Simulation summary

SiH3 adsorbed on bare Ru(0001), coverage 0.99 per nm², intact by r2SCAN+rVV10 (remark: at best metastable, as a reacted form is lower in r2SCAN+rVV10) => shortest bond length between an Si atom of the adsorbate and an Ru atom of the surface 2.41 angstrom, shortest bond length between an H atom of the adsorbate and an Ru atom of the surface 1.72 angstrom, largest Si-H bond length change upon adsorption 0.245 angstrom
SiIOH adsorbed on Ru/Si-terminated CsCl-type RuSi(110) by rev-vdW-DF2 => closest Si(ads)–Ru(surf) contact 2.42 angstrom, minimum Si-Si bond length between adsorbate and surface 2.90 angstrom, d(O–H) in the adsorbate 0.97 angstrom, d(O–Si) in the adsorbate 1.66 angstrom, d(Si–I) in the adsorbate 2.54 angstrom